Calculated properties

[DFT-HSE06] wurtzite AlN (space group P63mc), interstitial O, neutral: d_NN(O–N) = 1.45 Å, spring constant for stretching between oxygen and the closest nitrogen atom = 26.7 eV/Å², d_NN(O–Al) = 1.74 Å, spring constant for stretching between oxygen and the closest aluminum atom = 17.4 eV/Å², distance between O and its 2nd closest neighboring Al atom = 1.83 Å, O–Al stretching force constant for the 2nd nearest Al atom = 9.9 eV/Å²
[DFT-r2SCAN] wurtzite gallium nitride (space group P6₃mc), Oᵢ, charge state q = 0: d_NN(O–N) = 1.46 Å, d_NN(O–Ga) = 1.82 Å, distance between O and its 2nd closest neighboring Ga atom = 1.95 Å, distance between O and its 2nd closest neighboring N atom = 2.45 Å